compound & space group & case & theory & remark & highest optical phonon frequency at Γ [cm⁻¹] \\
\hline
NaSr$_{2}$SiI & P4mm & [100], [001] shear strain component = +4.5% & vdW-DF-C09 & without LO-TO splitting & 324 \\
MgZnGe$_{2}$O$_{6}$ & R3 & - & MACE-MPA-0+D3(BJ) (machine-learned potential) & without LO-TO splitting & 669 \\